First-principles data

Calculations on the (110) surface of VIr2Zn (space group P4/mmm) (7.9 Å film) with HSE06 hybrid DFT yield a work function of 5.0 eV.